Calculated properties

| Crystal | Method | Mean frequency of the polar vibrations [cm⁻¹] |
|---|---|---|
| åkermanite-type Sr₂CoSi₂O₇ | derived from displacements and Berry phases for the dielectric response (r2SCAN+U) | 167 |